Task: estimate the PET-MAD-S 1.6 (machine-learned potential) result for Cd1 Cu2 Te4 Ti1 [#121] (-1% uniaxial strain along [110]).
Answer: volume 28.9 Å³/atom

Task: estimate the PET-OMat-S+D3(BJ) (machine-learned potential) result for Cd2 I1 P1 [#160] (+0.75% biaxial strain in the (0001) plane).
Answer: energy relative to the unstrained cell 1.045 meV/atom and mean in-plane stress, positive in tension 0.687 GPa